Calculated properties

MACE-MPA-0 (machine-learned potential) gives HgIn2PbI3Cl in P1 (P1 order with 40% unlike pairs) a Voigt–Reuss–Hill shear modulus of 4.74 GPa, a Hill Young's modulus EH of 11.94 GPa, a highest Γ-point phonon frequency of the simulation cell of 129.7 cm⁻¹, an energy relative to the Cm ordering with 42% unlike pairs of -2.355 meV per atom, a VRH Poisson's ratio of 0.261 and a longitudinal sound speed in the polycrystalline material of 1.645 km/s. PET-OMAD-S (machine-learned potential) predicts that AlYAg2 in Fm-3m has a Voigt–Reuss–Hill shear modulus of 16.57 GPa, a Hill Young's modulus EH of 46.73 GPa, a c11 of 103.5 GPa, a c12 of 78.11 GPa, a c44 of 19.82 GPa and a VRH Poisson's ratio of 0.410. GGA-PBEsol predicts that Mg1 N2 Ti1 in R-3m has a Voigt–Reuss–Hill shear modulus of 163.9 GPa, a Hill Young's modulus EH of 391.3 GPa, a c11 of 482.6 GPa, a c12 of 104.6 GPa and a c13 of 80.32 GPa. MACE-MPA-0+D3(BJ) (machine-learned potential) predicts that Ge1 Hf1 O7 Sr3 in I4mm has a Voigt–Reuss–Hill shear modulus of 83.94 GPa, a Hill Young's modulus EH of 210.0 GPa, a c11 of 269.6 GPa, a c12 of 60.66 GPa, a c13 of 83.80 GPa and a c33 of 271.4 GPa. r²SCAN predicts that aluminum arsenate in C222₁ (with the lattice vectors of GaAsO₄) has a Voigt–Reuss–Hill shear modulus of 25.04 GPa, a Hill Young's modulus EH of 49.26 GPa, a VRH Poisson's ratio of -0.017, a longitudinal sound speed in the polycrystalline material of 3.990 km/s and a transverse sound velocity vt of the polycrystalline aggregate of 2.845 km/s. MACE-MPA-0 (machine-learned potential) gives Cr1 Ta7 in I4/mmm (with the lattice vectors of V₇Cr) a Voigt–Reuss–Hill shear modulus of 48.50 GPa, a Hill Young's modulus EH of 141.6 GPa, a c11 of 681.5 GPa, a c12 of 491.2 GPa, a c13 of 564.4 GPa and a c33 of 635.0 GPa. PET-OMAD-S (machine-learned potential) gives Al1 As2 Ga4 N3 in Cm a Voigt–Reuss–Hill shear modulus of 60.83 GPa, a Hill Young's modulus EH of 155.4 GPa, a VRH Poisson's ratio of 0.278, a Vickers hardness (empirical model) of 9.186 GPa, a longitudinal sound speed in the polycrystalline material of 5.971 km/s and a transverse sound velocity vt of the polycrystalline aggregate of 3.313 km/s. MACE-MPA-0 (machine-learned potential) predicts that N1 Sc1 Ti2 in R-3m (with the lattice vectors of Ti₂GaN) has a Voigt–Reuss–Hill shear modulus of 58.95 GPa, a Hill Young's modulus EH of 162.6 GPa, a c11 of 384.9 GPa, a c12 of 135.0 GPa, a c13 of 169.0 GPa and a c33 of 305.2 GPa. PET-OMat-S (machine-learned potential) gives Co4 Cu1 Pt1 in P-6 a Voigt–Reuss–Hill shear modulus of 78.63 GPa, a Hill Young's modulus EH of 207.1 GPa, a c11 of 308.0 GPa, a c12 of 154.8 GPa, a c13 of 111.6 GPa and a c33 of 324.1 GPa. SevenNet-l3i5 (machine-learned potential) gives Hf1 In2 Mg1 O6 in R-3 (with the lattice vectors of MgLa₂HfO₆) a Voigt–Reuss–Hill shear modulus of 48.03 GPa, a Hill Young's modulus EH of 122.3 GPa, a c11 of 187.5 GPa, a c12 of 84.15 GPa, a c13 of 38.88 GPa and a c33 of 134.4 GPa. MACE-MPA-0 (machine-learned potential) gives Ba4 Pd1 Rh1 Sr6 in Pmmm a Voigt–Reuss–Hill shear modulus of 7.83 GPa, a Hill Young's modulus EH of 19.93 GPa, a VRH Poisson's ratio of 0.273, a longitudinal sound speed in the polycrystalline material of 2.636 km/s, a transverse sound velocity vt of the polycrystalline aggregate of 1.473 km/s and a Debye characteristic temperature from elastic data of 133.2 K. MACE-MPA-0 (machine-learned potential) gives Al3 Cr4 Hf1 in P4/mmm a Voigt–Reuss–Hill shear modulus of 66.73 GPa, a Hill Young's modulus EH of 164.9 GPa, a c11 of 167.0 GPa, a c12 of 82.62 GPa, a c13 of 73.41 GPa and a c33 of 146.1 GPa. MACE-MPA-0 (machine-learned potential) predicts that Bi1 O6 Os1 Sr2 in R-3 (with the lattice vectors of Ba₂OsBiO₆) has a Voigt–Reuss–Hill shear modulus of 39.28 GPa, a Hill Young's modulus EH of 103.0 GPa, a c11 of 155.9 GPa, a c12 of 69.97 GPa, a c13 of 57.69 GPa and a c33 of 142.0 GPa. PET-OMAD-S (machine-learned potential) gives Sn2 Ta1 Zr3 in P-3m1 a Voigt–Reuss–Hill shear modulus of 33.23 GPa, a Hill Young's modulus EH of 91.39 GPa, a c11 of 196.7 GPa, a c12 of 113.7 GPa, a c13 of 61.99 GPa and a c33 of 229.5 GPa. r²SCAN+rVV10 gives Br2 Hg1 Pb2 S2 in C2/m a Voigt–Reuss–Hill shear modulus of 11.05 GPa, a Hill Young's modulus EH of 28.93 GPa, a VRH Poisson's ratio of 0.309, a longitudinal sound speed in the polycrystalline material of 2.448 km/s and a transverse sound velocity vt of the polycrystalline aggregate of 1.287 km/s. GGA-PBEsol gives Br1 Cl6 Cs2 Cu1 in I4/mmm a Voigt–Reuss–Hill shear modulus of 7.23 GPa, a Hill Young's modulus EH of 18.86 GPa, a c11 of 27.96 GPa, a c12 of 20.75 GPa and a c13 of 3.34 GPa.